Computed values

| Compound | System | Theory | Remark | Barrier height ΔE‡ above the adsorbed pre-reaction complex [eV] | ΔETS vs. isolated reactants [eV] | Activation energy of the reverse reaction [eV] |
|---|---|---|---|---|---|---|
| (101) surface of α-cristobalite SiO2 with a single-silanol density of 4.9 nm⁻² | etch step (*CH2)(*O)2SiF + HCl(g) → (*CH2)(*O)SiClF + *OH (HCl breaking the Si-O back bond; CH2 in place of one of the site's O neighbours), computational cell spanning 1.63 nm² in the surface plane | rev-vdW-DF2//r2SCAN+rVV10 | r2SCAN+rVV10 missed its lab check on barriers | 1.40 | 1.07 | 0.26 |